crystal  system  theory  remark  harmonic vibrational frequency [cm^-1]
α-cristobalite SiO2(101) with 4.9 single silanols per nm²  loss peak (mostly the O-H stretch of weakly hydrogen-bonded OH bonded to Si) in the infrared difference spectrum (after less before, reacting groups only, field normal to the surface, 20 cm-1 line width) of the step O-HfCl3* + H2 → O-HfHCl2* + HCl (earlier: HfCl4 binds at O-H and loses Cl as HCl), 1.6 nm² cell  r2SCAN+rVV10  such values missed their lab check in r2SCAN+rVV10; the product may have lower forms  3775